Simulation summary

Formula; Space group; Method; Color coordinate L*; Color coordinate a*; CIELAB yellow-blue coordinate b*; C*
Y2Ru2Si2B; C2/m; DFT (r2SCAN); 72; -3; 0.00; 3
tetragonal Y6MgIn; No. 123; DFT (r2SCAN); 78; 0.00; 14; 14
hexagonal Hf6NiBi2; No. 189; DFT (r2SCAN); 75; 0.00; 3; 3
tetragonal HfPt9In2; No. 123; DFT (r2SCAN); 83; -1; -1; 1
tetragonal SrLaAg2; No. 123; DFT (r2SCAN); 75; 5; 8; 9
orthorhombic Zr2IrPt; No. 26; DFT (r2SCAN); 76; -1; -2; 2
orthorhombic Y3Zn9Sn2; No. 71; DFT (r2SCAN); 79; 2; 0.00; 2
tetragonal Co3Pt; No. 139; DFT (r2SCAN); 83; 3; 0.00; 3
rhombohedral YSc2MgIn4; No. 166; DFT (r2SCAN); 80; 1; 0.00; 1
cubic Zr2TcRu; No. 225; DFT (r2SCAN); 78; 1; -1; 2
orthorhombic FrAuGa; No. 64; DFT (r2SCAN); 73; -4; 4; 5
tetragonal BaNi8As4; No. 87; DFT (r2SCAN); 77; 0.00; 4; 4